Computed values

Formula	Symmetry	Functional	Bulk modulus B [GPa]
Ca2Rh12Sb7	P-6	DFT (r2SCAN)	148
Hf2TaMn3	P4/mmm	DFT (r2SCAN)	149